DFT results

When the gas-phase reaction [Cd(NEtMe)2]2 → 2 Cd(NEtMe)2 is calculated with PBE0-D3(BJ) (remark: not checked against measurements), the Δ_dissH(298 K) is 141.6 kJ/mol and the ΔrS(298 K, 1 bar) is 210 J/(mol K). We ran DFT (r2SCAN) on Te on Si's site next to interstitial O in diamond cubic Si in Fd-3m (charge +1, Cs symmetry, local vibrational mode: the highest of 2, an asymmetric Si-O-Si stretch) and found that its mode kinetic energy fraction on the defect O is 0.80, its kinetic energy distribution (KED) fraction for one silicon atom 1.60 Å from the defect's oxygen is 0.13, its kinetic energy distribution (KED) fraction for one silicon atom 1.63 Å from the defect's oxygen is 0.07 and its angle of the mode eigenvector to a ⟨111⟩ axis at the defect's oxygen atom is 4 degrees. We ran transition-state theory on HSE06//r²SCAN+rVV10 with r²SCAN+rVV10's prefactor on a lone Ru ad-atom directly on GaN(10-10), with no layer in between (remark: the same calculation in r2SCAN+rVV10 missed its lab check on barriers; only a scale, as the barrier is under 3 kT) and found that its surface-diffusion hop rate per path, lowest-barrier direction, 100 °C is 1.1e+11 s⁻¹, its surface-diffusion hop rate per path, lowest-barrier direction, 250 °C is 2.4e+11 s⁻¹ and its surface-diffusion hop rate per path, lowest-barrier direction, 400 °C is 3.7e+11 s⁻¹. When the homogeneous gas reaction in which SiH3N(CH3)2 and BCl3 swap ligands to yield SiH2ClN(CH3)2 and BHCl2 is calculated with r²SCAN-D4//ωB97X-D3(BJ) (remark: not checked against measurements), the enthalpy of the singlet transition state relative to the separated reactants at 298 K is 34.7 kJ/mol. When gaseous SiHFBr2⁻ (doublet, anion of: dibromofluorosilane) is calculated with ωB97X-D3(BJ), the F-Si-H bond angle is 105 degrees. When interstitial Ti in monoclinic ZrO2 in P21/c is calculated with DFT (r2SCAN) (remark: the spin is unsure; a lower state may be missing), the local magnetic moment on the Ti atom in charge state +3, within its PAW sphere is 0.64 Bohr magnetons, the local magnetic moment on the Ti atom in charge state +1, within its PAW sphere is 0.60 Bohr magnetons and the local magnetic moment on the Ti atom in charge state -1, within its PAW sphere is 0.38 Bohr magnetons. When the reaction O-H* + HfCp(NMe2)3 → O-Hf(C5H5)(NMe2)2* + HNMe2 (HfCp(NMe2)3 = (cyclopentadienyl)tris(dimethylamido)hafnium) at a full inhibitor layer of ethanol (bound by EtOH + OH* → C2H5O* + H2O; 5.9 per nm²), less one molecule per cell, on a-HfO2 slab with 6.7 surface OH per nm² (1.19 nm² cell, gas at 10 Pa) is calculated with transition-state theory on ωB97M-V//r²SCAN+rVV10 (remark: not checked against measurements; one patch of a glass that a learned potential made; with estimated vibrations), the log10 of the net rate per site in s⁻¹ at 150 °C, for this reaction in the absence of competing ones is -21.9, the log10 of the net rate per site in s⁻¹ at 250 °C, for this reaction in the absence of competing ones is -19.1 and the log10 of the net rate per site in s⁻¹ at 350 °C, for this reaction in the absence of competing ones is -17.2. We ran DFT (r2SCAN) on a Ga atom (bonded to 4 O and 1 H; to 5 O without the defect; 1.82 Å from the defect) at an O vacancy holding one H (charge +1; as H on metal; the missing O was bonded to 2 Ga and 1 Zn; nearest metals Ga at 1.7 Å, Ga at 1.9 Å, Zn at 2.0 Å, In at 3.2 Å and Zn at 3.4 Å) in amorphous phase of In-Ga-Zn-O with 1:1:2 cation stoichiometry (remark: such values missed their lab check; a learned potential made the glass) and found that its ⁷¹Ga quadrupole coupling constant (C_Q) is 40.6 MHz and its ηQ is 0.15. We ran RPBE//rev-vdW-DF2 on CCHCO(a) → CHC(a) + CO(a) on the ruthenium (0001) surface (remark: not checked against measurements) and found that its energy change of the surface reaction, each species adsorbed on its own is -0.80 eV. We ran rev-vdW-DF2 on NH adsorbed on Ir(211) (remark: this method missed its lab check) and found that its formation energy ΔEf with respect to gaseous NH3 and H2 is -0.43 eV. We ran RPBE on r²SCAN geometries on dissolved Co in WC in P-6m2, No. 187 (rich limits set by the pure elements or spontaneous vacancies, ignoring other compounds) (remark: not checked against measurements) and found that its equilibrium interstitial diffusion activation energy Q in the W-rich limit, measured from its lowest-energy site is 6.01 eV and its equilibrium interstitial diffusion activation energy Q in the C-rich limit, measured from its lowest-energy site is 6.42 eV. We ran scalar-relativistic r²SCAN on the Zr + Au system (two neutral atoms in free space) (lowest electronic state found, positive if the Au end is positive) and found that its dipole moment at a separation of 0.8 Å is -5.87 D, its dipole moment at a separation of 0.9 Å is -2.53 D, its dipole moment at a separation of 1 Å is -3.20 D, its dipole moment at a separation of 1.1 Å is -4.34 D, its dipole moment at a separation of 1.2 Å is -5.49 D and its dipole moment at a separation of 1.3 Å is -6.14 D. When the reaction Si-H + H2S → Si-SH + H2 of one molecule with one Si-H bond in amorphous hydrogenated silicon nitride (SiN:H) with 20 atomic percent hydrogen (simulation cell Si44N62H26) (at one 1.48 Å bond picked for a low transition state, with the attacked Si bonded to 1 H and 3 N, and the leaving H to 1 Si) is calculated with rev-vdW-DF2 on r²SCAN+rVV10 geometries (remark: barely checked against measurements; the glass is a bond-switching model; other bonds change too; probably about 0.2 eV too low, to judge by coupled cluster on molecules), the TS energy (relative to the isolated molecule and bare glass) is 1.05 eV and the activation energy Ea from the lowest-energy pre-reaction state at the bond is 1.85 eV. When one hydrogen atom at an oxygen vacancy site in a-InGaZnO4 (cooling rate of 3 K/ps) (mean over 3 sites with 1 In + 1 Ga + 2 Zn around the site, Fermi level at the conduction band minimum, against ½O2 and ½H2) is calculated with hybrid DFT (HSE06) (remark: a learned potential made the glass; not checked against measurements; some of its traps are shallow in r2SCAN, and may ionise in a larger cell), the defect formation energy E^f[X^q] for q = -1 is 4.95 eV. When a vacancy on O's site in beta-Ga2O3 in C2/m, No. 12 (threefold (two octahedral Ga neighbors) O site, charge +2, no free-carrier scattering, averaged over directions) is calculated with PBEsol (partly with r²SCAN force constants) + T-matrix and Boltzmann transport (remark: the same calculation in r2SCAN missed its lab check on dopants that give free carriers; the defect's scattering is probably a little low; a lower structure may have been missed; this charge state may not be the stable one), the κph (T = 300 K, n_def = 1 × 10¹⁷ cm⁻³) is 17.0 W m-1 K-1, the 300 K lattice thermal conductivity at a defect density of 1E18 cm-3 is 16.9 W m-1 K-1, the κL at room temperature with 1 × 10¹⁹ defects/cm³ is 16.0 W m-1 K-1, the lattice thermal conductivity κL (300 K, 1e20 defects/cm³) is 11.9 W m-1 K-1 and the κL at room temperature with 1 × 10²¹ defects/cm³ is 5.62 W m-1 K-1. When the etch step (*Ge)(*Si)SiCl2 + H(g) → (*Ge)SiHCl2 + *Si• (H• breaking the Si-Si back bond; once the site has reacted with 1 Cl2) on Si0.5Ge0.5(100)-(2×1) surface, each dimer atom capped by one Cl (1.22 nm² cell) is calculated with rev-vdW-DF2//r²SCAN+rVV10 (remark: not checked against measurements; includes the strain of a crowded layer; one random arrangement of the alloy; other bonds change too), the ΔE from the separated reactants to the product is -2.18 eV. We ran HSE06 ΔSCF on r²SCAN+rVV10 geometries on a surface O atom (bonded to 2 Si; 2.8 Å below the adsorbate-free surface's top heavy atom) beside reacted RuO4 (turned into CH3O4Ru (with CH3 from the slab, on Si)) on SiO2 (amorphous, Si-CH3 coverage 4.1 nm⁻²) (coverage 0.69 per nm²) (remark: its lab check passed, but had no case like this; one small patch, and a learned potential made the glass; other products may be lower) and found that its binding energy Eb of the oxygen 1s level with respect to the vacuum level of the surface without adsorbates (calibrated to one measured line) is 537.30 eV and its O 1s relative binding energy (substrate line set to zero) is 0.02 eV. We ran r²SCAN with HSE06 band edges on a magnesium interstitial (Mg_i) in corundum (Al2O3) (with the pure elements as reservoirs) (remark: a lower state may be missing; not checked against measurements) and found that its formation energy for EF in the middle of the band gap is 2.25 eV and its energetically most favorable charge state, Fermi level halfway between VBM and CBM is 2 e. When the splitting of Ta(CH3)3Cl2* into Ta(CH3)2Cl2* and CH3* on the TaSi2(10-12) surface with silicon as the outermost layer is calculated with RPBE//rev-vdW-DF2 (remark: this method puts whole depositions too far uphill; the surface itself rearranges), the energy change of the surface reaction, each species adsorbed on its own is -1.20 eV. When a sodium interstitial (Na_i) in rutile TiO2 in P42/mnm, No. 136 is calculated with DD-RSH-CAM (remark: a lower state may be missing; this method missed its lab check on levels), the ZPL energy for hole capture by the 0 charge state is 3.46 eV, the Franck–Condon relaxation energy on hole trapping by the 0 charge state is 1.03 eV, the average phonon energy ⟨ħω⟩ for hole trapping at a defect of charge 0 is 82 meV, the Huang–Rhys factor (lower bound) for hole capture in the 0 charge state is 12.6, the classical barrier for nonradiative hole capture in charge state 0 is 1.44 eV and the vertical emission energy for radiative hole capture by the 0 state is 2.44 eV. When Ti-O bond breaking by NH3(aq) in TiO2 modeled as a Ti(OH)3-OTi(OH)3 cluster (3 further explicit waters, etchant at 1 mol/L, a path on which the metal first binds the new group) is calculated with r²SCAN-D4/SMD//B3LYP-D4 (remark: this method missed its lab check; includes the metal's uptake of water; the metal may hold too few waters; forms with a further bridge, which can be much lower, were left out), the Gibbs free energy of the reactant complex relative to the separated reactants at 25 °C is -21.8 kJ/mol, the first transition-state free energy referenced to the reactants at infinite separation (titanium–nitrogen bond formation, 25 °C) is 22.7 kJ/mol, the G(first intermediate) − G(separated reactants) at 25 °C (intermediate with the bond intact and a new non-water group on the metal) is 0.5 kJ/mol, the TS2 free energy referenced to the free reactants (H-transfer step, T = 25 °C) is 27.9 kJ/mol, the Gibbs free energy of the second intermediate (bond intact, new non-water ligand on the metal) relative to the separated reactants at 25 °C is 20.2 kJ/mol and the free energy of the third transition state (Ti-O bond breaking) with respect to the isolated reactants at 25 °C is 38.4 kJ/mol. We ran scalar-relativistic CCSD(T) on the N + Sb system (two neutral atoms in free space) (lowest electronic state found, relative to the separate atoms) (remark: not checked against measurements) and found that its interaction energy at a separation of 0.45 Å is 1017.2 eV, its interaction energy at a separation of 0.5 Å is 755.2 eV, its interaction energy at a separation of 0.6 Å is 426.9 eV, its interaction energy at a separation of 0.7 Å is 252.3 eV, its interaction energy at a separation of 0.8 Å is 155.8 eV and its interaction energy at a separation of 0.9 Å is 99.52 eV. When the reaction Cu(acac)* + Cl* + Hacac(g) → Cu(acac)2* + HCl(g) at a top Cu atom (originally bonded to 4 Cl) on CuCl2 (001) (1.67 nm² cell) is calculated with RPBE//r²SCAN+rVV10 (remark: not checked against measurements; a lower magnetic state may exist; a state is an ion pair, not a neutral adsorbed molecule; a state may be metastable; an electron also moves, which the equation doesn't show; its electronic state is in doubt), the ΔE_rxn for the ligand-uptake step is 0.28 eV. When an O atom (bonded to 3 In and 1 Zn; 2.65 Å from the defect) at interstitial H (charge -1; as H on metal; nearest metals In at 1.8 Å, Zn at 2.1 Å, In at 2.6 Å, Zn at 2.8 Å and In at 3.0 Å) in amorphous phase of In-Ga-Zn-O with 4:1:1 cation stoichiometry is calculated with DFT (r2SCAN) (remark: such values missed their lab check; a learned potential made the glass; usually not the lowest form at this charge), the ¹⁷O quadrupolar coupling constant C_Q is 2.06 MHz and the ηQ is 0.57.